With HSE06 hybrid DFT, we obtain for near-interfacial nitrogen vacancy in the Si3N4/Si(001) system (3.2 Å into the amorphous Si3N4 from interface 1, at a site bonded to 3 Si) (remark: one site in one model; the defect moves or rebonds away from this site; this method missed its lab check) an effective correlation energy U (charge 0) of -0.23 eV.

Calculations on an interstitial O2 molecule in amorphous In-Zn oxide (In:Zn = 1:5) (mean over sites beside voids) with HSE06 (relaxed in HSE06) (remark: a learned potential made the glass; not checked against measurements, and a related check on crystals missed; the sites that gave a value needn't be typical) yield an effective correlation energy U of 0.65 eV.

Calculations on N on O's site in amorphous Ga2O3 (at an O site originally bonded to Ga at 1.81 Å, Ga at 1.89 Å, Ga at 1.90 Å) with HSE06 (relaxed in HSE06) (remark: a learned potential made the glass; not checked against measurements, and a related check on crystals missed; one site in one model) yield an effective correlation energy U of -0.04 eV.

With HISS, we obtain for interstitial O in amorphous Ga-Zn oxide (Ga:Zn = 5:1) (at a site where it rests at charge 0 as a peroxide ion, with O bonded to Ga at 2.00 Å, Zn at 2.32 Å, and O bonded to Ga at 1.89 Å, Ga at 1.93 Å) (remark: a learned potential made the glass; not checked against measurements, and a related check on crystals missed; a single hole may be bound too weakly; one site in one model) an effective correlation energy U of -1.68 eV.

Calculations on a missing O atom near the interface of Al2O3 with 4H-SiC(0001) (0.5 Å into the amorphous Al2O3 from interface 2, the C face, (000-1), of 4H-SiC against Al2O3, at a site bonded to 1 Al + 1 C) with HSE06 hybrid DFT (remark: one site in one model; includes a wider rearrangement of the stack; the carrier is trapped on other atoms nearby; not converged with the cell's size; this method missed its lab check) yield an effective correlation energy U (charge 0) of 1.91 eV and an effective correlation energy U (charge -1) of -0.77 eV.

With HISS, we obtain for the O2 interstitial in amorphous In2O3 (at a site beside a void where it rests at charge 0 as a triplet O2 molecule, with O bonded to no metal, and O bonded to In at 2.62 Å) (remark: a learned potential made the glass; not checked against measurements, and a related check on crystals missed; one site in one model) an effective correlation energy U of -0.67 eV.

Calculations on O_i in a-In-Ga-Zn-O (In:Ga:Zn = 2:1:1) (at a site where it rests at charge 0 as a peroxide ion, with O bonded to In at 2.25 Å, In at 2.34 Å, and O bonded to In at 2.23 Å, In at 2.29 Å, In at 2.30 Å) with HISS (remark: a learned potential made the glass; not checked against measurements, and a related check on crystals missed; a single hole may be bound too weakly; one site in one model; a lower form of another sort isn't counted) yield an effective correlation energy U of -0.83 eV.

With TASK, we obtain for oxygen interstitial close to the amorphous HfO2/amorphous InGaZnO4 interface (0.5 Å into the amorphous HfO2 from interface 1, bonded to 1 Hf + 1 O + 1 Zn at charge 0, bonded to 1 Hf + 1 In + 1 Zn at charge -2) (remark: one site in one model; includes a wider rearrangement of the stack; not converged with the cell's size; its depth differs with its charge; the same calculation in HSE06 missed its lab check) an effective correlation energy U (charge -1) of -0.62 eV.

With r2SCAN meta-GGA, we obtain for near-interfacial nitrogen vacancy in the Si4O5N2/Si(001) system (1.0 Å into the amorphous Si4O5N2 from interface 2, at a site bonded to 3 Si) (remark: one site in one model; the defect moves or rebonds away from this site; the same calculation in HSE06 missed its lab check) an effective correlation energy U (charge 0) of 0.78 eV.

With HSE06 (relaxed in HSE06), we obtain for the O-site N dopant in amorphous InGaZnO (In/Ga/Zn = 4/2/3) (at an O site originally bonded to In at 2.05 Å, In at 2.10 Å, In at 2.11 Å) (remark: a learned potential made the glass; not checked against measurements, and a related check on crystals missed; one site in one model) an effective correlation energy U of 0.94 eV.

Calculations on a Si vacancy near the interface of SiO2 on the polar faces of 4H-SiC (3.2 Å into the 4H-SiC from interface 1, the Si face, (0001), of 4H-SiC against SiO2, at a site bonded to 4 C) with HSE06 hybrid DFT (remark: one site in one model; this method missed its lab check) yield an effective correlation energy U (charge -2) of 0.63 eV and an effective correlation energy U (charge -3) of 0.51 eV.

With r2SCAN meta-GGA, we obtain for N on O's site in amorphous InGaZnO4 of low density (5.24 g/cm³) (at an O site originally bonded to Ga at 1.82 Å, In at 2.15 Å, In at 2.19 Å) (remark: a learned potential made the glass; not checked against measurements, and a related check on crystals missed; a single hole may be bound too weakly; one site in one model) an effective correlation energy U of 1.20 eV.

With HSE06 (relaxed in HSE06), we obtain for N on O's site in amorphous In-Ga-Zn oxide (In:Ga:Zn = 5:1:3) (at an O site originally bonded to Ga at 1.88 Å, In at 2.16 Å, In at 2.18 Å, In at 2.23 Å) (remark: a learned potential made the glass; not checked against measurements, and a related check on crystals missed; one site in one model) an effective correlation energy U of -0.10 eV.

With HISS, we obtain for the O-site N dopant in amorphous InGaZnO (In/Ga/Zn = 2/1/3) (at an O site originally bonded to Ga at 1.86 Å, Zn at 1.95 Å, Ga at 1.95 Å) (remark: a learned potential made the glass; not checked against measurements, and a related check on crystals missed; a single hole may be bound too weakly; one site in one model) an effective correlation energy U of -0.48 eV.

With HSE06 hybrid DFT, we obtain for V_O defect in the interface region of a-HfO2 on a-InGa3Zn2O8 (4.1 Å into the amorphous InGa3Zn2O8 from interface 1, at a site bonded to 1 Ga + 2 In) (remark: one site in one model; a nearby site is lower; a lower structure may be missing; this method missed its lab check) an effective correlation energy U (charge +1) of -0.44 eV.

With TASK, we obtain for a terminal O atom attached to only one Al near the a-Al2O3/monolayer WSe2 heterointerface (1.0 Å into the amorphous Al2O3 from interface 2) (remark: one site in one model; a nearby site is lower; a lower state of another sort isn't counted; the defect moves or rebonds away from this site; not converged with the cell's size; the same calculation in HSE06 missed its lab check) an effective correlation energy U (charge 0) of -1.12 eV.

With HSE06 hybrid DFT, we obtain for interstitial H near the interface of pseudomorphic Si0.75Ge0.25 on Si(001) (4.1 Å into the Si from interface 1, bonded to 2 Si at charge +1, bonded to 1 Si at charge -1) (remark: one site in one model; its depth differs with its charge; this method missed its lab check) an effective correlation energy U (charge 0) of -0.27 eV.

With r2SCAN meta-GGA, we obtain for self-trapped holes (a peroxide at charge +2) in amorphous In-Ga-Zn oxide (In:Ga:Zn = 1:1:4) (on atoms within a few Å of an O site at the top of the valence band, originally bonded to Zn at 1.93 Å, Zn at 1.98 Å, Zn at 2.00 Å, Zn at 2.04 Å) (remark: a learned potential made the glass; not checked against measurements, and a related check on crystals missed; a single hole may be bound too weakly; one site in one model; a lower form of another sort isn't counted; the holes would rather be in the valence band) an effective correlation energy U of -0.27 eV.

With HSE06 hybrid DFT, we obtain for the O-site N dopant in amorphous InGaZnO (In/Ga/Zn = 2/3/1) (at an O site originally bonded to Ga at 1.84 Å, Ga at 1.87 Å, In at 2.07 Å) (remark: a learned potential made the glass; not checked against measurements, and a related check on crystals missed; a single hole may be bound too weakly; one site in one model) an effective correlation energy U of 0.62 eV.

With TASK, we obtain for V_O near the m-HfO2(001)/a-SiO2 interface (0.7 Å into the monoclinic HfO2 from interface 1, at a site bonded to 2 Hf) (remark: one site in one model; the same calculation in HSE06 missed its lab check) an effective correlation energy U (charge +1) of 0.65 eV.

Calculations on O_i in a-In-Ga-Zn-O (In:Ga:Zn = 1:1:2) (at a site where it rests at charge 0 as a peroxide ion, with O bonded to Ga at 2.13 Å, Zn at 2.16 Å, In at 2.22 Å, and O bonded to Ga at 1.91 Å, Zn at 2.10 Å, Zn at 2.11 Å) with HISS (remark: a learned potential made the glass; not checked against measurements, and a related check on crystals missed; a single hole may be bound too weakly; one site in one model; includes a lasting rearrangement of the glass) yield an effective correlation energy U of -0.51 eV.

Calculations on a silicon dangling bond with two O back-bonds and one Si back-bond near the SiO2/Si(111) interface (1.4 Å into the amorphous SiO2 from interface 1) with HSE06 hybrid DFT (remark: one site in one model; this method missed its lab check) yield an effective correlation energy U (charge 0) of 1.00 eV.

With r2SCAN meta-GGA, we obtain for the O-site N dopant in amorphous InGaZnO (In/Ga/Zn = 3/1/1) (at an O site originally bonded to Zn at 1.91 Å, In at 2.02 Å, In at 2.03 Å) (remark: a learned potential made the glass; not checked against measurements, and a related check on crystals missed; a single hole may be bound too weakly; one site in one model) an effective correlation energy U of 0.14 eV.

With r2SCAN meta-GGA, we obtain for one N atom replacing one O atom in amorphous Ga-Zn oxide (Ga:Zn atomic ratio 1:2) (at an O site originally bonded to Ga at 1.92 Å, Zn at 1.96 Å, Zn at 1.99 Å, Zn at 2.09 Å) (remark: a learned potential made the glass; not checked against measurements, and a related check on crystals missed; a single hole may be bound too weakly; one site in one model) an effective correlation energy U of 0.20 eV.

With r2SCAN meta-GGA, we obtain for N vacancy close to the GaN(1-100)/SiO2 interface (3.4 Å into the GaN from interface 2, at a site bonded to 4 Ga) (remark: one site in one model; the same calculation in HSE06 missed its lab check) an effective correlation energy U (charge +2) of -0.06 eV, an effective correlation energy U (charge +1) of 2.31 eV and an effective correlation energy U (charge 0) of 0.21 eV.

With HSE06 (relaxed in HSE06), we obtain for O_i in a-In-Ga-Zn-O (In:Ga:Zn = 1:2:1) (at a site where it rests at charge 0 as a peroxide ion, with O bonded to Ga at 1.93 Å, Zn at 2.11 Å, and O bonded to Ga at 1.93 Å, In at 2.23 Å) (remark: a learned potential made the glass; not checked against measurements, and a related check on crystals missed; one site in one model) an effective correlation energy U of -0.26 eV.

Calculations on V_O defect in the interface region of a-Al2O3 on a-SiO2 (5.2 Å into the amorphous Al2O3 from interface 1, at a site bonded to 4 Al) with HSE06 hybrid DFT (remark: one site in one model; not converged with the cell's size; this method missed its lab check) yield an effective correlation energy U (charge -1) of -0.57 eV.

Calculations on N on O's site in amorphous In-Zn oxide (In:Zn = 1:3) (at an O site originally bonded to In at 2.08 Å, In at 2.11 Å, Zn at 2.15 Å, In at 2.35 Å) with HISS (remark: a learned potential made the glass; not checked against measurements, and a related check on crystals missed; a single hole may be bound too weakly; one site in one model) yield an effective correlation energy U of -0.53 eV.

With r2SCAN meta-GGA, we obtain for V_O defect in the interface region of a-SiO2 on a-InGaZnO4 (5.6 Å into the amorphous SiO2 from interface 2, at a site bonded to 2 Si) (remark: one site in one model; not converged with the cell's size; the same calculation in HSE06 missed its lab check) an effective correlation energy U (charge +1) of -2.89 eV.

Calculations on the +2 charge state of a peroxide created by self-trapping of holes in a-Ga-Zn-O (Ga-to-Zn ratio of 1 to 1) (on atoms within a few Å of an O site at the top of the valence band, originally bonded to Zn at 1.89 Å, Zn at 1.90 Å, Zn at 1.91 Å) with HSE06 hybrid DFT (remark: a learned potential made the glass; not checked against measurements, and a related check on crystals missed; a single hole may be bound too weakly; one site in one model; a lower form of another sort isn't counted) yield an effective correlation energy U of -0.28 eV.

With HSE06 hybrid DFT, we obtain for a near-interface Ga dangling bond with three N back-bonds at HfO2/GaN(0001) (0.7 Å into the GaN from interface 1, the Ga face, (0001), of GaN against HfO2) (remark: one site in one model; this method failed its lab check on Si and SiC) an effective correlation energy U (charge 0) of 0.42 eV.

With HSE06 hybrid DFT, we obtain for interstitial hydrogen near the interface between GeO2 and Ge(001) (0.8 Å into the amorphous GeO2 from interface 1, bonded to 1 O at charge +1, bonded to 1 O at charge -1) (remark: one site in one model; includes a wider rearrangement of the stack; the H stays a proton, with its electrons on the stack's own atoms; this method missed its lab check) an effective correlation energy U (charge 0) of -0.48 eV.